We ran r2SCAN+rVV10 on initially bare bixbyite Y2O3(111), after adsorbing 1.5 HCl per nm² (1.94 nm² cell) (remark: from a provisional projection) and found that its pre-modification mean ICOHP of the back bonds to O that survive, at surface Y that becomes bonded to 1 added Cl is -4.04 eV and its mean ICOHP of the intact Y–O back bonds after modification, for surface Y bonded to 1 added Cl is -3.72 eV.
We ran HSE06-D3(BJ)//r2SCAN+rVV10 on the reaction MoCl5 → MoCl4* + Cl* (with one of the surface's O pulled off it and onto the Mo) on amorphous TiO2 with 4.1 OH/nm² (1.46 nm² of surface per supercell) (remark: r2SCAN+rVV10 missed its lab check on barriers; a higher saddle may lie on the way; one patch of a glass that a learned potential made; other bonds change too) and found that its ΔE‡ relative to the separated reactants is -1.57 eV.